DFT results

crystal	system	theory	remark	result
Ga dangling bond with three N back-bonds where Ge replaces the Ga, near the Si3N4/GaN interface on the polar faces	0.6 Å from the Si3N4/Ga-face GaN(0001) interface (interface 1), on the GaN side	HSE06	one site in one model; a hybrid's energy for a metal is a doubtful reference; not checked against measurements	passivation reaction energy (negative if exothermic) exchanging atoms with Ge and α-Ga (Fermi level at mid-gap of GaN) 1.03 eV
Ga dangling bond with three N back-bonds where Ge replaces the Ga, near the Si3N4/Al0.25Ga0.75N interface on the polar faces	0.6 Å from interface 1 on the Al0.25Ga0.75N side, metal-face Al0.25Ga0.75N(0001) in contact with Si3N4	HSE06	one site in one model; a hybrid's energy for a metal is a doubtful reference; not checked against measurements	passivation reaction energy (negative if exothermic) exchanging atoms with Ge and α-Ga (Fermi level at mid-gap of Al0.25Ga0.75N) 1.08 eV